[r²SCAN+rVV10] Ga₂SbSe₄ (P4/nnc, No. 126): formation energy = -0.57 eV atom⁻¹
[r²SCAN] T2-MgAl₂C₂ (P-3m1, No. 164): formation energy = -0.18 eV atom⁻¹
[r²SCAN+rVV10] Cd₃TeSe₂ (Cc, No. 9): formation energy = -0.65 eV atom⁻¹
[r²SCAN] tetragonal Mn2B (I4/mcm): formation energy = -0.27 eV atom⁻¹; vs measured: formation enthalpy -91.6 kJ/mol (tetragonal, 298 K)
[HSE06+D3] ScGaS3 (Cmc21): formation energy = -1.50 eV atom⁻¹
[r²SCAN] Pt₂Si₃ (P6₃/mmc, No. 194): formation energy = -0.54 eV atom⁻¹
[HSEsol] BaLaCuTe₃ (Pnma, No. 62): formation energy = -1.54 eV atom⁻¹
[r²SCAN] BaCu₃Se₃ (Immm, No. 71): formation energy = -0.80 eV atom⁻¹
[HSE06+D3] Bi₃SbTe₆ (R-3m, No. 166): formation energy = -0.22 eV atom⁻¹
[r²SCANh] In2MoO6 (P42/mnm): formation energy = -1.88 eV atom⁻¹
[r²SCAN] Tm₄NiTl (F-43m, No. 216): formation energy = -0.37 eV atom⁻¹
[r²SCAN+rVV10] AuSi (Imma): formation energy = 0.12 eV atom⁻¹
[r²SCAN+rVV10] CdIn2GeN4 (I-42m): formation energy = -0.15 eV atom⁻¹
[r²SCAN] CrNb₃S₆ (P6₃22, No. 182): formation energy = -1.32 eV atom⁻¹
[r²SCAN] CaTm₂Te₄ (P2/m, No. 10): formation energy = -1.72 eV atom⁻¹
[r²SCAN] LaPdSn₃ (Cmmm, No. 65): formation energy = -0.70 eV atom⁻¹